the trigonal ordered AlP0.5Sb0.5 (11-20) surface in P3m1 (4.1 Å thick film) was studied in GGA-PBEsol, where its electron affinity equals 3.87 eV.
Within LDA (VWN), monoclinic ordered W0.5Mo0.5Te2 in Pm is found to have a density of states within about 0.4 eV of the Fermi level of 0.338 states/eV per atom.
Within optB88-vdW, Ni substituting for Co (site 6 of 7) in Ir3Co7 in P3m1 (4.76% Ni) is found to have a density of states within about 0.4 eV of the Fermi level of 1.159 states/eV per atom, a spin polarisation near the Fermi level of -19.74 % and a largest spin moment on one atom of 1.612 μB.
Within optB86b-vdW, the monoclinic Ag2CuSn (010) surface in P2_1/m (9.1 Å thick film) is found to have a theoretical band gap of 0.00 eV.